Hf2Cu/diamond(001) by r²SCAN with HSE06 band edges (remark: this method failed its lab check) -> n-type Schottky barrier height 3.99 eV, p-type Schottky barrier height 1.31 eV
As-for-P substitution at the Au/InP interface, Au(001) on InP(001), 1.43×10¹⁴ atoms/cm² by DFT (r2SCAN) (remark: an idealized interface; this method failed its lab check on Si and Ge) -> ΦBn 0.35 eV, hole barrier height 0.68 eV
amorphous Al0.6Zr0.4O1.7 in contact with 4H-SiC by r²SCAN with hybrid band edges (remark: a learned potential made the glass; this method failed a lab check: barrier for electrons) -> conduction-band offset ΔEc (insulator minus the semiconductor) 1.16 eV
Cu/O-terminated diamond(111) by r²SCAN with HSE06 band edges (remark: this method failed its lab check) -> n-type Schottky barrier height 4.00 eV, p-type Schottky barrier height 1.29 eV
NiGe(101) film on Ge(111) substrate, Co on the Ni site at the interface, 1.79×10¹⁴ atoms/cm² by DFT (r2SCAN) (remark: an idealized interface; this method failed its lab check) -> ΦBn 0.26 eV, hole barrier height 0.10 eV
NiSi/Si(001), with Al segregated at the interface by r²SCAN with HSE06 band edges (remark: this method failed its lab check) -> n-type Schottky barrier height 0.56 eV, p-type Schottky barrier height 0.56 eV
YPt3(110)/SiGe(110) Schottky contact by r²SCAN+rVV10 with HSE06 band edges (remark: this method failed a lab check: a barrier's change between two metals on one substrate) -> n-type Schottky barrier height 0.77 eV, p-type Schottky barrier height 0.24 eV
ZrOs2/SiGe(001) by r²SCAN with HSE06 band edges (remark: this method failed its lab check) -> n-type Schottky barrier height 0.52 eV, p-type Schottky barrier height 0.51 eV
Nb5Si3 on Si(111), with segregated As by r²SCAN with HSE06 band edges (remark: this method failed its lab check) -> n-type Schottky barrier height 0.35 eV, p-type Schottky barrier height 0.77 eV
Ca/InGaP2(110) by r²SCAN with HSE06 band edges (remark: this method failed a lab check: a barrier's change between two contacts on one III–V crystal; this method failed a lab check: a barrier's change between two nitrides or other such compounds on Si or Ge) -> n-type Schottky barrier height 0.79 eV, p-type Schottky barrier height 0.95 eV
interface between Fe(110) and Al-terminated γ-LiAlO2-structured LiAlO2(101) by r²SCAN+rVV10 with HSE06 band edges -> n-type Schottky barrier height 2.93 eV
Bi/BAs(110) by r²SCAN with HSE06 band edges (remark: this method failed a lab check: a barrier's change between two contacts on one III–V crystal; this method failed a lab check: a barrier's change between two nitrides or other such compounds on Si or Ge) -> n-type Schottky barrier height 1.43 eV, p-type Schottky barrier height 0.34 eV
amorphous Er2Si2O7 on 4H-SiC by r²SCAN with hybrid band edges (remark: a learned potential made the glass; this method failed a lab check: barrier for electrons; 4f levels left out) -> conduction-band offset ΔEc (insulator minus the semiconductor) 1.76 eV
interface between Ir(001) and Al2O3(0001) (corundum type) by r²SCAN+rVV10 with HSE06 band edges -> n-type Schottky barrier height 5.54 eV
HfSi/InAlAs2(110) by r²SCAN with HSE06 band edges (remark: this method failed a lab check: a barrier's change between two contacts on one III–V crystal; this method failed a lab check: a barrier's change between two nitrides or other such compounds on Si or Ge) -> n-type Schottky barrier height 0.42 eV, p-type Schottky barrier height 0.94 eV
Fm-3m CoSi2(110) on Ima2 Ca2Ga2O5(010) by r²SCAN+rVV10 with HSE06 band edges (remark: this method failed a lab check: a barrier's change between two metals on one substrate) -> n-type Schottky barrier height 0.90 eV, p-type Schottky barrier height 3.11 eV
TiAl/BeTe(001) by r²SCAN with HSE06 band edges (remark: this method failed a lab check: a barrier's change between two contacts on one III–V crystal; this method failed a lab check: a barrier's change between two nitrides or other such compounds on Si or Ge) -> n-type Schottky barrier height 1.55 eV, p-type Schottky barrier height 0.86 eV
MgB2/diamond(001) by r²SCAN with HSE06 band edges (remark: this method failed its lab check) -> n-type Schottky barrier height 4.88 eV, p-type Schottky barrier height 0.41 eV
Re2P/Ga2AsSb(001) by r²SCAN with HSE06 band edges (remark: this method failed its lab check) -> n-type Schottky barrier height -0.01 eV, p-type Schottky barrier height 0.42 eV
Nb2CS2/1L-GeSe contact by r²SCAN+rVV10 with HSE06 band edges (remark: this method failed a lab check: a barrier's change between two contacts, against spectra) -> n-type Schottky barrier height 1.801 eV, p-type Schottky barrier height 0.069 eV
ErAs(100)/ZrCoBi(100) Schottky contact by r²SCAN+rVV10 with HSE06 band edges (remark: this method failed a lab check: a barrier's change between two metals on one substrate; 4f levels left out) -> n-type Schottky barrier height 0.64 eV, p-type Schottky barrier height 0.65 eV
Os on GaP(110) by r²SCAN with HSE06 band edges (remark: this method failed a lab check: a barrier's change between two contacts on one III–V crystal; this method failed a lab check: a barrier's change between two nitrides or other such compounds on Si or Ge) -> n-type Schottky barrier height 0.95 eV, p-type Schottky barrier height 1.29 eV
Ni3S2(01-12)/Cu2SiSe3(010) Schottky contact by r²SCAN+rVV10 with HSE06 band edges (remark: this method failed a lab check: a barrier's change between two metals on one substrate) -> n-type Schottky barrier height 0.69 eV, p-type Schottky barrier height 0.72 eV
LaH2(111)/CaF2(111) Schottky contact by r²SCAN+rVV10 with HSE06 band edges (remark: this method failed a lab check: a barrier's change between two metals on one substrate) -> n-type Schottky barrier height 2.26 eV, p-type Schottky barrier height 7.23 eV